DFT results

α-aluminium oxide (No. 167), C dopant on an O site paired with a C dopant on an Al site, C1-symmetric defect with net charge -1; RPBE at r²SCAN's lattice; carbon–carbon bond distance in the defect centre 1.325 angstrom
monoclinic ZrO2 (P21/c), C on O's site next to C on O's site, charge -2, at a 4-fold site of O and a 3-fold site of O, C1 symmetry; r2SCAN; carbon–carbon bond distance in the defect centre 1.518 angstrom; total spin magnetic moment 0 Bohr magnetons
4H-SiC (P63mc), B on Si's site next to C on Si's site, 4H polytype, charge +1, C1 symmetry; RPBE at r²SCAN's lattice (remark: the structure may be metastable in r2SCAN; the structure changed as it relaxed; further local modes may be missing); minimum C-C bond distance at the defect site 1.526 angstrom; mean B–C distance (defect B to 3 C neighbours) 1.634 angstrom
m-hafnium dioxide, C dopant on an O site paired with a C dopant on an O site, charge state +2, 3-fold coordinated O site, C1 symmetry; HSE06 at r²SCAN's lattice; carbon–carbon bond distance in the defect centre 1.242 angstrom